Simulation summary

crystal  space group  system  theory  remark  result
HfZrO4  Pc  C on O's site next to interstitial H, on the O site with 2 Hf + 2 Zr neighbours at a mean 2.19 Å, net spin 1 μB at charge 0 and 0 μB at charge -1, in a metastable form at charge 0  r2SCAN + one-dimensional multiphonon theory with HSE06 coupling  one charge is never the lowest (negative U); the host also self-traps holes; other routes probably dominate; such values missed their lab check badly, and real capture can be far faster  hole trapping cross-section at 300 K, direct multiphonon mechanism, trap charge -1 before capture 1.5e-15 cm²
gallium(III) nitride  -  (P_N + Be_Ga) complex, charge +1, atom: Be with 3 N at 1.68 to 1.73 Å and 1 P at 2.14 Å, part of the defect  PBEsol ΔSCF on r2SCAN geometries  such values missed their lab check, which had only other elements  ΔEB(Be 1s) relative to Be_Ga (q = -1) 0.66 eV
extra W atom in amorphous fluorosilicate glass (SiOF) with 7% F  -  charge +3, Fermi level at mid-gap, mean over cells' lowest sites  r2SCAN+rVV10 on r2SCAN geometries  not checked against measurements; the glass is a bond-switching model  heat of solution relative to bulk W 9.83 eV; solution energy with a gas-phase W atom as reference 1.48 eV
bare NiSi(010), in the setting Pnma, whose b is the shortest axis  -  surface Ni atom (bonded to H and 5 Si, and to Si of the adsorbate; 0.2 Å above the adsorbate-free surface's top heavy atom) beside intact adsorbed SiH2(NEt2)2, coverage 0.44 per nm²  PBEsol ΔSCF on r2SCAN+rVV10 geometries  its lab check passed, but had no case like this; the thin slab distorts; the surface is metastable, as it has a lower form; its calibration, in a metal, may not carry over  Ni 2p3/2 core-level binding energy relative to EF (calibrated against one experimental peak) 853.19 eV